First-principles data

[PET-OMAD-S (machine-learned potential)] ordered Sc0.5In0.5N [No. 141]: lowest zone-center optical phonon frequency (negative if imaginary) = 144.0 cm-1
[B3LYP] TiSi2O6 [No. 5], -1% uniaxial strain along [010]: computed bandgap energy = 6.38 eV